Within PBEsol, calcium nickel gallium carbide (Ca2Ni2GaC) (space group #71) (remark: without LO-TO splitting) is found to have a highest optical phonon frequency at Γ of 903 1/cm.
Within PET-OMat-S (machine-learned potential), the Nb-Mn-Ru compound Nb6Mn5Ru (space group #71) (remark: without LO-TO splitting) is found to have a highest optical phonon frequency at Γ of 255 1/cm.
Within PBEsol, the Fe-Rh-Co compound FeRhCo2 (space group #119) (remark: without LO-TO splitting) is found to have a highest optical phonon frequency at Γ of 266 1/cm.
Within PET-OMAD-S (machine-learned potential), V3SiC (space group Pnma) (remark: without LO-TO splitting) is found to have a highest optical phonon frequency at Γ of 745 1/cm.
Within MACE-MPA-0 (machine-learned potential), ordered In0.8Al0.2N (space group #119) (remark: without LO-TO splitting) is found to have a highest optical phonon frequency at Γ of 642 1/cm.
the Fe-Al compound FeAl5 (space group #51) was studied in PBEsol (remark: without LO-TO splitting), where its highest optical phonon frequency at Γ equals 422 1/cm.
Ba2La4As3N2 (space group #139) was studied in PET-MAD-S 1.6 (machine-learned potential) (remark: without LO-TO splitting), where its highest optical phonon frequency at Γ equals 355 1/cm.
Within PET-OMAD-S+D3(BJ) (machine-learned potential), ordered Cd0.2Hg0.6Zn0.2Te (space group #44) (remark: without LO-TO splitting) is found to have a highest optical phonon frequency at Γ of 184 1/cm.
ordered K0.5Na0.5HgBr3 (space group #148) was studied in PBEsol (remark: without LO-TO splitting), where its highest optical phonon frequency at Γ equals 158 1/cm.
InAl2As2Sb (space group #119) was studied in SevenNet-l3i5 (machine-learned potential) (remark: without LO-TO splitting), where its highest optical phonon frequency at Γ equals 342 1/cm.
the Au-Ag-Ga compound Au8Ag3Ga2 (space group #65) was studied in PET-OMat-S (machine-learned potential) (remark: without LO-TO splitting), where its highest optical phonon frequency at Γ equals 187 1/cm.
Within EAM (force field), the Co-Pt-Cu compound Co3PtCu3 (space group #160) (remark: without LO-TO splitting) is found to have a highest optical phonon frequency at Γ of 289 1/cm.
Within PET-OMAD-S (machine-learned potential), the Sr-Ag-Zn compound Sr2AgZn (space group #38) (remark: without LO-TO splitting) is found to have a highest optical phonon frequency at Γ of 137 1/cm.
Within PET-OMat-S (machine-learned potential), ZrTaCoSi2 (space group I-4m2) (remark: without LO-TO splitting) is found to have a highest optical phonon frequency at Γ of 502 1/cm.
Within PET-OMAD-S (machine-learned potential), palladium tin sulfide (PdSnS) (space group #198) (remark: without LO-TO splitting) is found to have a highest optical phonon frequency at Γ of 281 1/cm.
Within PBEsol, Ru3Co2Ni2 (space group Cm) (remark: without LO-TO splitting) is found to have a highest optical phonon frequency at Γ of 271 1/cm.
Within PBEsol, the Ta-Nb-W compound TaNb2W8 (space group #12) (remark: without LO-TO splitting) is found to have a highest optical phonon frequency at Γ of 268 1/cm.
the Y-Au-Ag compound Y3Au2Ag3 (space group #189) was studied in PET-OMat-S (machine-learned potential) (remark: without LO-TO splitting), where its highest optical phonon frequency at Γ equals 152 1/cm.
NbRhAl2 (space group P4/mmm) was studied in PBEsol (remark: without LO-TO splitting), where its highest optical phonon frequency at Γ equals 378 1/cm.
Within PET-OMat-S (machine-learned potential), Fe4Pd4Ni5 (space group I4/m) (remark: without LO-TO splitting) is found to have a highest optical phonon frequency at Γ of 256 1/cm.
the Zr-Rh-Au compound Zr2RhAu6 (space group #12) was studied in PET-OMat-S (machine-learned potential) (remark: without LO-TO splitting), where its highest optical phonon frequency at Γ equals 191 1/cm.
Within MACE-MPA-0 (machine-learned potential), In3P2As (space group Pmn21) (remark: without LO-TO splitting) is found to have a highest optical phonon frequency at Γ of 322 1/cm.
Within PBEsol, Ta3WMo2 (space group P4/mmm) (remark: without LO-TO splitting) is found to have a highest optical phonon frequency at Γ of 232 1/cm.
ordered InGaS2.5Se0.5 (space group #5) was studied in PBEsol (remark: without LO-TO splitting), where its highest optical phonon frequency at Γ equals 342 1/cm.